Cs2NaVClF5 (space group I4mm), spins alternating (001) planes; HSEsol; net magnetic moment μ 0.00 μB per atom
TiCr2AlC2 (space group P63/mmc, hexagonal), strained +2.25% in shear between [11-20] and [0001]; DFT-HSE06; net magnetic moment μ 0.73 μB per atom
MgV2O4 (space group R3m); DFT (LDA) (remark: not the ground state); net magnetic moment μ 0.56 μB per atom
MnTe (space group P4/nmm), on the lattice of CoTe; rVV10; net magnetic moment μ 0.77 μB per atom
Sr8Ir4CoCu3 (space group R3m, rhombohedral); DFT (LDA); net magnetic moment μ 0.08 μB per atom
Ca2RuO4 (space group Cmce), at 12 GPa; DFT-r2SCAN; net magnetic moment μ 0.29 μB per atom
Mg4MnCd3S4Te4 (space group Cm, monoclinic), +4.5% strain along [010], no Poisson relaxation; DFT-PBEsol; net magnetic moment μ 0.31 μB per atom
Co3CuAl3 (space group R3m, rhombohedral), uniaxial strain ε = +3% along [0001]; DFT-r2SCAN; net magnetic moment μ 0.67 μB per atom